Calculated properties

Compound	Symmetry	Case	Method	Remark	Result
Ga7AlAs8	F-43m	P on As's site, an ordered alloy, on the 16e site with 1 Al + 3 Ga neighbours at a mean 2.45 Å, with the pure elements as reservoirs	r2SCAN with HSE06 band edges	not checked against measurements	formation energy (E_F = E_g/2) -0.13 eV; most stable charge state with the Fermi level at midgap 0.00 e
wurtzite indium nitride	#186	Ir(In), μ_i = μ_i(pure element) for every species	HSE06	an unsure finite-size correction; a hybrid suits this metal reservoir poorly; not checked against measurements	formation energy (E_F = E_g/2) 1.68 eV; most stable charge state with the Fermi level at midgap 2 e; charge-state +2 formation energy (E_F at the VB maximum) 1.00 eV